Calculated properties

Formula  Symmetry  Case  Method  Remark  Result
rock-salt SrS  Fm-3m  neutral Sr vacancy, 32-atom cell, S-rich  PBEsol+D3  doubtful: it includes the strain energy of another functional's geometry  formation energy 3.21 eV
Mg8In3  C2/m  (110) surface, 8.1 Å film  HSE06  doubtful: it includes the strain energy of another functional's geometry  surface energy 0.78 J/m²
AuIn$_4$IrSr$_2$  Amm2, orthorhombic  neutral Au vacancy (V$_{Au}$), cell size N$_{atoms}$ = 32  PBEsol  -  density of states within about 0.4 eV of the Fermi level 0.496 states/eV per atom
AlGa$_4$P$_3$Sb$_2$(010)  Cm, monoclinic  6.1 Å thick film  optPBE-vdW  -  ionization potential 5.26 eV